1. α-cristobalite SiO2(101) with 4.9 single silanols per nm², band of the Si-O stretch of OH bonded to Hf and Si (mixed with the torsion of OH bonded to Si; 2 modes per cell) at the reacting site before the step Hf-O-H* + InMe3 → Hf-O-InMe2* + CH4 (earlier: HfCl4 binds at O-H and loses Cl as HCl, then H2O replaces the grafted group's Cl with OH, releasing HCl (three times)), 1.6 nm² cell: DFT (PBEsol) ⟨d⟩ of the stretching bonds 1.679 Å